Calculated properties

monoclinic PbGaBrCl₂ (P2₁/m, No. 11)
functional: r2SCAN+rVV10
electrons per atom (filled shells, Br 4p): 5.4
band centre from the valence band top (filled shells, Br 4p): -1.73 eV
electrons per atom (filled shells, Cl 3p): 5.4
band centre from the valence band top (filled shells, Cl 3p): -2.44 eV

monoclinic La-Zn-Ga compound La₃Zn₈Ga₃ (C2/m, No. 12)
functional: DFT-r2SCAN
electrons per atom (filled shells, Ga 4s): 1.4
band centre from the Fermi level (filled shells, Ga 4s): -6.37 eV
electrons per atom (filled shells, Ga 4p): 2.9
band centre from the Fermi level (filled shells, Ga 4p): -2.35 eV

orthorhombic Nb-Pt-Cu compound NbPt₂Cu (Pmmn, No. 59)
functional: DFT-r2SCAN
electrons per atom (filled shells, Nb 4d): 4.2
band centre from the Fermi level (filled shells, Nb 4d): -3.52 eV
electrons per atom (filled shells, Pt 5d): 8.9
band centre from the Fermi level (filled shells, Pt 5d): -4.19 eV
electrons per atom (filled shells, Cu 3d): 9.7
band centre from the Fermi level (filled shells, Cu 3d): -3.22 eV

hexagonal Mg-Pt-In compound MgPtIn (P-62m, No. 189)
functional: DFT-r2SCAN
electrons per atom (filled shells, Pt 5d): 9.2
band centre from the Fermi level (filled shells, Pt 5d): -3.29 eV
electrons per atom (filled shells, In 5s): 1.3
band centre from the Fermi level (filled shells, In 5s): -5.95 eV
electrons per atom (filled shells, In 5p): 2.5
band centre from the Fermi level (filled shells, In 5p): -3.43 eV

monoclinic uranium neptunium hafnium nitride UNp₂HfN₄ (P2/m, No. 10)
functional: DFT-r2SCAN
electrons per atom (filled shells, Np 5f): 4.0
band centre from the Fermi level (filled shells, Np 5f): -1.11 eV
electrons per atom (filled shells, Hf 5d): 2.1
band centre from the Fermi level (filled shells, Hf 5d): -3.71 eV
electrons per atom (filled shells, N 2p): 3.8
band centre from the Fermi level (filled shells, N 2p): -4.23 eV

LaPdSbH (P3m1)
functional: DFT-r2SCAN
electrons per atom (filled shells, La 5d): 2.1
band centre from the Fermi level (filled shells, La 5d): -2.59 eV
electrons per atom (filled shells, La 4f): 0.2
band centre from the Fermi level (filled shells, La 4f): -1.67 eV
electrons per atom (filled shells, Pd 4d): 9.2
band centre from the Fermi level (filled shells, Pd 4d): -3.40 eV

Ca2Bi4Ti5O18 (Aea2)
functional: DFT-r2SCAN
electrons per atom (filled shells, Bi 6s): 1.8
band centre from the valence band top (filled shells, Bi 6s): -8.03 eV
electrons per atom (filled shells, Bi 6p): 1.3
band centre from the valence band top (filled shells, Bi 6p): -3.60 eV
electrons per atom (filled shells, Ti 3d): 2.0
band centre from the valence band top (filled shells, Ti 3d): -3.18 eV

tetragonal yttrium nickel iridium phosphide Y₂NiIr₄P₃ (P-4m2, No. 115)
functional: DFT-r2SCAN
electrons per atom (filled shells, Y 4d): 2.2
band centre from the Fermi level (filled shells, Y 4d): -3.30 eV
electrons per atom (filled shells, Ni 3d): 8.8
band centre from the Fermi level (filled shells, Ni 3d): -2.15 eV
electrons per atom (filled shells, Ir 5d): 7.9
band centre from the Fermi level (filled shells, Ir 5d): -3.88 eV

tetragonal GdPuMn₂As₂O₂ (P4mm, No. 99)
functional: DFT-r2SCAN
electrons per atom (filled shells, Pu 5f): 5.2
band centre from the Fermi level (filled shells, Pu 5f): -0.98 eV
electrons per atom (filled shells, Mn 3d): 5.6
band centre from the Fermi level (filled shells, Mn 3d): -3.48 eV
electrons per atom (filled shells, As 4s): 1.6
band centre from the Fermi level (filled shells, As 4s): -11.50 eV

monoclinic lithium tin selenide Li₂SnSe₃ (Cc, No. 9)
functional: r2SCAN+rVV10
electrons per atom (filled shells, Sn 5s): 1.2
band centre from the valence band top (filled shells, Sn 5s): -7.61 eV
electrons per atom (filled shells, Sn 5p): 2.0
electrons per atom (filled shells, Se 4p): 4.8
band centre from the valence band top (filled shells, Se 4p): -1.66 eV

tetragonal hafnium palladium aluminum antimonide Hf₂Pd₂AlSb (I-42d, No. 122)
functional: DFT-r2SCAN
electrons per atom (filled shells, Hf 5d): 2.9
band centre from the valence band top (filled shells, Hf 5d): -2.29 eV
electrons per atom (filled shells, Pd 4d): 9.1
band centre from the valence band top (filled shells, Pd 4d): -4.17 eV
electrons per atom (filled shells, Al 3p): 2.5
band centre from the valence band top (filled shells, Al 3p): -2.00 eV

orthorhombic La-Rh-Ga compound La₂Rh₂Ga (Immm, No. 71)
functional: DFT-r2SCAN
electrons per atom (filled shells, La 5d): 2.1
band centre from the Fermi level (filled shells, La 5d): -2.29 eV
electrons per atom (filled shells, La 4f): 0.2
band centre from the Fermi level (filled shells, La 4f): -1.79 eV
electrons per atom (filled shells, Rh 4d): 8.3
band centre from the Fermi level (filled shells, Rh 4d): -2.37 eV

tetragonal aluminum titanium tantalum oxide AlTiTaO₆ (P4₂nm, No. 102)
functional: DFT-r2SCAN
electrons per atom (filled shells, Al 3p): 0.6
band centre from the valence band top (filled shells, Al 3p): -4.52 eV
electrons per atom (filled shells, Ti 3d): 1.9
band centre from the valence band top (filled shells, Ti 3d): -3.75 eV
electrons per atom (filled shells, Ta 5d): 2.3
band centre from the valence band top (filled shells, Ta 5d): -4.31 eV

orthorhombic hafnium indium phosphide Hf₃InP (Cmcm, No. 63)
functional: DFT-r2SCAN
electrons per atom (filled shells, Hf 5d): 3.1
band centre from the Fermi level (filled shells, Hf 5d): -2.24 eV
electrons per atom (filled shells, In 5s): 1.1
band centre from the Fermi level (filled shells, In 5s): -6.18 eV
electrons per atom (filled shells, In 5p): 2.5
band centre from the Fermi level (filled shells, In 5p): -2.40 eV

orthorhombic Y-Co compound Y₃Co₄ (Immm, No. 71)
functional: DFT-r2SCAN
electrons per atom (filled shells, Y 4d): 2.1
band centre from the Fermi level (filled shells, Y 4d): -2.00 eV
electrons per atom (filled shells, Co 3d): 7.8
band centre from the Fermi level (filled shells, Co 3d): -2.25 eV

SrFe3O(PO4)3 (P21/m)
functional: r2SCAN+U
electrons per atom (filled shells, Fe 3d): 5.6
band centre from the valence band top (filled shells, Fe 3d): -5.73 eV
electrons per atom (filled shells, P 3p): 1.0
band centre from the valence band top (filled shells, P 3p): -5.28 eV
electrons per atom (filled shells, O 2p): 5.1
band centre from the valence band top (filled shells, O 2p): -3.03 eV